At the HSE level, Ba₂Ga₂O₅ in C2/m shows an average nearest-neighbor distance around Ga (CN = 5) of 1.954 angstrom.

At the GGA-PBEsol level, the (010) facet of B₂Ir₂Tb in Fddd (film 9.2 angstroms in thickness) shows a surface energy γ of 2.11 J/m2.